Calculated properties

MnFe2Pt4Ni5 [#99], uniaxially strained by +3% along [001]; PET-OMat-S (machine-learned potential); E_strained − E_unstrained 5.612 meV atom⁻¹; σ (uniaxial, tension positive) 4.907 GPa